## Zr2TcCo (Fm-3m), (331) facet
r2SCAN results
work function: 3.94 eV

## MnFe3Al4 (P4/mmm), (104) facet
r2SCAN results
work function: 4.61 eV

## Y5Pt3 (P63/mcm), (10-12) facet
r2SCAN results
work function: 3.19 eV

## NaIr4Sb12 (Im-3), (100) surface
r2SCAN results
work function: 4.65 eV

## Sc3CoSi2 (Pnma), (101) facet
r2SCAN results
work function: 3.16 eV

## NbMo3 (Fm-3m), (310) facet
r2SCAN+rVV10 results
work function: 3.92 eV

## Sc3AgGa2 (P-3m1), (10-18) surface
r2SCAN results
work function: 3.59 eV

## Ca3ZnO (I4/mcm), (100) facet
r2SCAN results
work function: 2.64 eV

## AgAsS (Pnma), (010) facet
r2SCAN+rVV10 results
work function: 5.17 eV

## Th3Cd2C (P4132), (310) facet
r2SCAN results
work function: 3.22 eV

## hcp thulium, (0001) facet
r2SCAN+rVV10 results
work function: 3.78 eV
measured: Tm (hcp, P63/mmc): work function 3.12 eV (thermionic)

## Fe5Ir (Cmmm), (111) surface
r2SCAN results
work function: 4.07 eV

## Fe2Pd5 (C2/c), (51-1) surface
r2SCAN results
work function: 4.71 eV

## Ca3Mg4In4 (Immm), (121) facet
r2SCAN results
work function: 3.69 eV

## T2-phase Ta5GeB2, (001) facet
r2SCAN results
work function: 4.57 eV

## Ca5Rh2 (C2/c), (311) facet
r2SCAN results
work function: 2.67 eV